First-principles data

DD-r2SCAN gives the vacancy-magnesium pair (VC–MgSi) in 4H-SiC (on the hexagonal site of C and the quasi-cubic site of Si, net spin 1 μB at charge -1 and 0 μB at charge -2, in a metastable form at charge -1) a charge-state transition level (2−/1−) referenced to the VBM of 3.06 eV and a charge-state transition level (2−/1−) under the CBM of 0.45 eV.